r2SCAN+rVV10 gives BeSe (P-3m1, trigonal) a Pugh's ratio B/G of 1.71, a v_l of 4.05 km s⁻¹, a shear wave velocity of 2.32 km s⁻¹, a Debye velocity of 2.58 km s⁻¹, a Debye temperature T_D of 290 K and a κ_ph,min of 0.69 W m-1 K-1.
r2SCAN+rVV10 gives BaAgTaS4 (P21/m, monoclinic) a Pugh's ratio B/G of 2.25, a v_l of 3.08 km s⁻¹, a shear wave velocity of 1.63 km s⁻¹, a Debye velocity of 1.82 km s⁻¹, a Debye temperature T_D of 184 K and a κ_ph,min of 0.41 W m-1 K-1.
DFT-r2SCAN predicts that LaFeGa6 (P4/mmm, tetragonal) (remark: metallic, and in good metals electrons carry most of the heat) has a Pugh's ratio B/G of 2.82, a v_l of 4.23 km s⁻¹, a shear wave velocity of 2.07 km s⁻¹, a Debye velocity of 2.33 km s⁻¹, a Debye temperature T_D of 262 K and a κ_ph,min of 0.67 W m-1 K-1.
DFT-r2SCAN predicts that ScTaO4 (Pnc2, orthorhombic) has a Pugh's ratio B/G of 2.34, a v_l of 6.51 km s⁻¹, a shear wave velocity of 3.39 km s⁻¹, a Debye velocity of 3.80 km s⁻¹, a Debye temperature T_D of 499 K and a κ_ph,min of 1.4 W m-1 K-1.
r2SCAN+U gives ZnFeGe2O6 (C2/c) a Pugh's ratio B/G of 2.20, a v_l of 5.81 km s⁻¹, a shear wave velocity of 3.09 km s⁻¹, a Debye velocity of 3.45 km s⁻¹, a Debye temperature T_D of 457 K and a κ_ph,min of 1.3 W m-1 K-1.
r2SCAN+rVV10 gives LaAlTe3 (C2/m, monoclinic) a Pugh's ratio B/G of 2.09, a v_l of 3.57 km s⁻¹, a shear wave velocity of 1.93 km s⁻¹, a Debye velocity of 2.15 km s⁻¹, a Debye temperature T_D of 200 K and a κ_ph,min of 0.40 W m-1 K-1.
r2SCAN+rVV10 gives C14H10O4N2 (P-1, triclinic) a Pugh's ratio B/G of 2.03, a v_l of 5.32 km s⁻¹, a shear wave velocity of 2.90 km s⁻¹, a Debye velocity of 3.23 km s⁻¹, a Debye temperature T_D of 459 K and a κ_ph,min of 1.4 W m-1 K-1.
DFT-r2SCAN gives PrPdPb (P-62m, hexagonal) (remark: metallic, and in good metals electrons carry most of the heat) a Pugh's ratio B/G of 2.32, a v_l of 3.59 km s⁻¹, a shear wave velocity of 1.88 km s⁻¹, a Debye velocity of 2.10 km s⁻¹, a Debye temperature T_D of 216 K and a κ_ph,min of 0.49 W m-1 K-1.
DFT-r2SCAN gives Ca4Ni3Ga (Pmm2, orthorhombic) (remark: metallic, and in good metals electrons carry most of the heat) a Pugh's ratio B/G of 2.10, a v_l of 4.44 km s⁻¹, a shear wave velocity of 2.40 km s⁻¹, a Debye velocity of 2.68 km s⁻¹, a Debye temperature T_D of 280 K and a κ_ph,min of 0.64 W m-1 K-1.
DFT-r2SCAN predicts that Sr3CaIrO6 (R-3c) has a Pugh's ratio B/G of 1.94, a v_l of 5.53 km s⁻¹, a shear wave velocity of 3.06 km s⁻¹, a Debye velocity of 3.41 km s⁻¹, a Debye temperature T_D of 418 K and a κ_ph,min of 1.1 W m-1 K-1.
DFT-r2SCAN gives Ag3RhF6 (P21/c) a Pugh's ratio B/G of 7.24, a v_l of 3.33 km s⁻¹, a shear wave velocity of 1.14 km s⁻¹, a Debye velocity of 1.29 km s⁻¹, a Debye temperature T_D of 160 K and a κ_ph,min of 0.54 W m-1 K-1.
DFT-r2SCAN predicts that Ca2PdN (Cmcm) (remark: metallic, and in good metals electrons carry most of the heat) has a Pugh's ratio B/G of 2.15, a v_l of 4.78 km s⁻¹, a shear wave velocity of 2.56 km s⁻¹, a Debye velocity of 2.86 km s⁻¹, a Debye temperature T_D of 320 K and a κ_ph,min of 0.78 W m-1 K-1.
r2SCAN+rVV10 predicts that WMoSe3S (P-6m2) has a Pugh's ratio B/G of 1.41, a v_l of 3.69 km s⁻¹, a shear wave velocity of 2.23 km s⁻¹, a Debye velocity of 2.46 km s⁻¹, a Debye temperature T_D of 270 K and a κ_ph,min of 0.61 W m-1 K-1.
DFT-r2SCAN gives Hf3Co4Ge2Si2 (Immm, orthorhombic) (remark: metallic, and in good metals electrons carry most of the heat) a Pugh's ratio B/G of 1.57, a v_l of 5.65 km s⁻¹, a shear wave velocity of 3.32 km s⁻¹, a Debye velocity of 3.68 km s⁻¹, a Debye temperature T_D of 453 K and a κ_ph,min of 1.2 W m-1 K-1.
r2SCAN+rVV10 gives Y6Bi3As2Te (C2/m, monoclinic) (remark: metallic, and in good metals electrons carry most of the heat) a Pugh's ratio B/G of 1.56, a v_l of 4.27 km s⁻¹, a shear wave velocity of 2.51 km s⁻¹, a Debye velocity of 2.79 km s⁻¹, a Debye temperature T_D of 272 K and a κ_ph,min of 0.56 W m-1 K-1.
DFT-r2SCAN predicts that NiZn6 (Cmcm) (remark: metallic, and in good metals electrons carry most of the heat) has a Pugh's ratio B/G of 2.30, a v_l of 4.53 km s⁻¹, a shear wave velocity of 2.38 km s⁻¹, a Debye velocity of 2.66 km s⁻¹, a Debye temperature T_D of 330 K and a κ_ph,min of 0.90 W m-1 K-1.